CH3C(C)CCH/Ru(0001)
functional: rev-vdW-DF2
remark: this method missed its lab check
formation energy (against CH4(g) and H2(g)): 4.01 eV